First-principles data

[DFT-LDA] Se-for-anion substituted Pca21 ZrO2, 3.12% of the anion sites, unstressed Zr32O62Se2 supercell, single-domain, long axis labelled 1, positive 3 along the polarization relative to the fluorite parent phase (remark: not checked against measurements): piezoelectric constant d33 = -6.1 pm/V, piezoelectric constant d31 = 5.1 pm/V, piezoelectric constant d32 = -9.7 pm/V, piezoelectric constant d15 = -2.4 pm/V, piezoelectric constant d24 = 14.3 pm/V, piezoelectric constant d33,f of a clamped film (along c) = -7.68 pm/V
[HSE] Y-doped polar orthorhombic HfO2 (Pca2₁) with Y on 6.25% of cation sites, compensating vacancies on 1.56% of O sites, and the dopants filling adjacent cation planes normal to b in turn, unstressed Hf30Y2O63 supercell, single-domain, long axis labelled 1, positive 3 along the polarization relative to the fluorite parent phase (remark: not checked against measurements): piezoelectric constant d33 = -2.0 pm/V, piezoelectric constant d31 = -3.9 pm/V, piezoelectric constant d32 = -1.8 pm/V, piezoelectric constant d15 = -4.0 pm/V, piezoelectric constant d24 = 5.3 pm/V, piezoelectric constant d33,f of a clamped film (along c) = -3.56 pm/V
[HSE] polar orthorhombic (Pca21) HfO2 with S on 6.25% of the anion sites, stress-free, Hf32O60S4 cell, single domain, axis 1 the long one and 3 along the polarization as counted from fluorite (remark: not checked against measurements): piezoelectric constant d33 = -3.3 pm/V, piezoelectric constant d31 = -1.7 pm/V, piezoelectric constant d32 = -2.9 pm/V, piezoelectric constant d15 = -4.1 pm/V, piezoelectric constant d24 = 6.8 pm/V, piezoelectric constant d33,f of a clamped film (along c) = -4.82 pm/V
[r²SCAN] wz-GaN with a cation-site Cr concentration of 8.33%, single-domain, fully relaxed Ga44Cr4N48 supercell, one special quasi-random structure (remark: the same calculation in r2SCAN+rVV10 missed its lab check; the gap is narrow, which makes responses unsure): piezoelectric constant d33 = 2.8 pm/V, piezoelectric constant d31 = -1.4 pm/V, piezoelectric constant d15 = -2.6 pm/V, piezoelectric constant d33,f of a clamped film (along c) = 2.08 pm/V
[r²SCAN] wurtzite ZnO with In on 8.33% of the cation sites and compensating vacancies on 4.17% of the cation sites, stress-free, one quasi-random Zn42In4O48 cell, single domain (remark: the same calculation in r2SCAN+rVV10 missed its lab check): piezoelectric constant d33 = 27.9 pm/V, piezoelectric constant d31 = -10.4 pm/V, piezoelectric constant d15 = -11.9 pm/V, piezoelectric constant d33,f of a clamped film (along c) = 14.74 pm/V
[r2SCAN+rVV10] polar orthorhombic (Pca21) HfO2 with Tb on 6.25% of the cation sites and compensating vacancies on 1.56% of the O sites, zero stress, single Hf30Tb2O63 SQS, single domain, axis 1 ∥ long axis, axis 3 ∥ P (fluorite reference) (remark: not checked against measurements): piezoelectric constant d33 = -2.3 pm/V, piezoelectric constant d31 = -2.1 pm/V, piezoelectric constant d32 = -2.1 pm/V, piezoelectric constant d15 = -2.3 pm/V, piezoelectric constant d24 = 6.6 pm/V, piezoelectric constant d33,f of a clamped film (along c) = -3.63 pm/V
[GGA-PBEsol] polar orthorhombic (Pca21) Hf0.25Zr0.75O2 with Ga on 6.25% of the cation sites and compensating vacancies on 1.56% of the O sites, stress-free, one quasi-random Zr23Hf7Ga2O63 cell, single domain, axis 1 the long one and 3 along the polarization as counted from fluorite (remark: not checked against measurements): piezoelectric constant d33 = -1.5 pm/V, piezoelectric constant d31 = -2.0 pm/V, piezoelectric constant d32 = -3.4 pm/V, piezoelectric constant d15 = -3.6 pm/V, piezoelectric constant d24 = 15.0 pm/V, piezoelectric constant d33,f of a clamped film (along c) = -3.26 pm/V
[GGA-PBEsol] La/V co-substituted Pca2₁ ZrO2 (La on 9.38% of cation sites, V on 9.38% of cation sites), zero stress, single Zr26La3V3O64 SQS, single domain, axis 1 ∥ long axis, axis 3 ∥ P (fluorite reference) (remark: not checked against measurements; the polar phase is strongly distorted; uncertain, as one strain is very soft): piezoelectric constant d33 = 0.3 pm/V, piezoelectric constant d31 = -22.4 pm/V, piezoelectric constant d32 = -8.4 pm/V, piezoelectric constant d15 = -17.5 pm/V, piezoelectric constant d24 = 18.6 pm/V
[HSE] polar orthorhombic (Pca21) HfO2 with Ca on 3.12% of the cation sites, compensating vacancies on 1.56% of the O sites and uncompensated vacancies on 1.56% of the O sites, stress-free, one quasi-random Hf31CaO62 cell, single domain, axis 1 the long one and 3 along the polarization as counted from fluorite (remark: not checked against measurements): piezoelectric constant d33 = -1.7 pm/V, piezoelectric constant d31 = -3.0 pm/V, piezoelectric constant d32 = -1.6 pm/V, piezoelectric constant d15 = -3.0 pm/V, piezoelectric constant d24 = 5.8 pm/V, piezoelectric constant d33,f of a clamped film (along c) = -3.06 pm/V
[GGA-PBEsol] Al/V co-substituted Pca2₁ Hf0.5Zr0.5O2 (Al on 9.38% of cation sites, V on 9.38% of cation sites), zero stress, single Hf13Zr13Al3V3O64 SQS, single domain, axis 1 ∥ long axis, axis 3 ∥ P (fluorite reference) (remark: not checked against measurements; functionals disagree widely): piezoelectric constant d33 = 1.3 pm/V, piezoelectric constant d33,f of a clamped film (along c) = -1.18 pm/V
[HSE] ZnO (wurtzite), Sc content 12.5% of cation sites, compensating cation vacancies 6.25% of cation sites, single-domain, fully relaxed Zn39Sc6O48 supercell, one special quasi-random structure (remark: the same calculation in r2SCAN+rVV10 missed its lab check): piezoelectric constant d33 = 17.0 pm/V, piezoelectric constant d31 = -6.5 pm/V, piezoelectric constant d15 = -7.6 pm/V, piezoelectric constant d33,f of a clamped film (along c) = 9.59 pm/V
[DFT-LDA] polar orthorhombic (Pca21) HfO2 with Y on 9.38% of the cation sites and V on 9.38% of the cation sites, stress-free, one quasi-random Hf26Y3V3O64 cell, single domain, axis 1 the long one and 3 along the polarization as counted from fluorite (remark: not checked against measurements; uncertain, as one strain is very soft): piezoelectric constant d33 = -3.8 pm/V, piezoelectric constant d31 = -2.0 pm/V, piezoelectric constant d32 = -0.9 pm/V, piezoelectric constant d15 = -12.8 pm/V, piezoelectric constant d24 = 7.2 pm/V
[r²SCAN] wz-Zn0.67Mg0.33O with a cation-site Ca concentration of 16.7%, single-domain, fully relaxed Zn24Mg16Ca8O48 supercell, one special quasi-random structure (remark: the same calculation in r2SCAN+rVV10 missed its lab check): piezoelectric constant d33 = 31.7 pm/V, piezoelectric constant d31 = -13.0 pm/V, piezoelectric constant d15 = -9.7 pm/V, piezoelectric constant d33,f of a clamped film (along c) = 12.70 pm/V
[r2SCAN+rVV10] Al,Cl-codoped polar orthorhombic ZrO2 (Pca2₁) with Al on 3.12% of cation sites and Cl on 1.56% of anion sites, zero stress, single Zr31AlO63Cl SQS, single domain, axis 1 ∥ long axis, axis 3 ∥ P (fluorite reference) (remark: not checked against measurements): piezoelectric constant d33 = -2.9 pm/V, piezoelectric constant d31 = -4.0 pm/V, piezoelectric constant d32 = -3.2 pm/V, piezoelectric constant d15 = -4.3 pm/V, piezoelectric constant d24 = 7.9 pm/V, piezoelectric constant d33,f of a clamped film (along c) = -4.97 pm/V
[r2SCAN+rVV10] polar orthorhombic (Pca21) ZrO2 with Na on 6.25% of the cation sites and compensating vacancies on 4.69% of the O sites, zero stress, single Zr30Na2O61 SQS, single domain, axis 1 ∥ long axis, axis 3 ∥ P (fluorite reference) (remark: not checked against measurements): piezoelectric constant d33 = -0.9 pm/V, piezoelectric constant d31 = 0.0 pm/V, piezoelectric constant d32 = -4.0 pm/V, piezoelectric constant d15 = 0.8 pm/V, piezoelectric constant d24 = 8.8 pm/V, piezoelectric constant d33,f of a clamped film (along c) = -2.28 pm/V
[HSE] polar orthorhombic (Pca21) Hf0.5Zr0.5O2 with La on 6.25% of the cation sites, Gd on 6.25% of the cation sites and compensating vacancies on 3.12% of the O sites, stress-free, one quasi-random Hf14Zr14La2Gd2O62 cell, single domain, axis 1 the long one and 3 along the polarization as counted from fluorite (remark: not checked against measurements): piezoelectric constant d33 = -0.9 pm/V, piezoelectric constant d31 = -1.4 pm/V, piezoelectric constant d32 = -1.9 pm/V, piezoelectric constant d15 = 1.2 pm/V, piezoelectric constant d24 = 7.9 pm/V, piezoelectric constant d33,f of a clamped film (along c) = -1.91 pm/V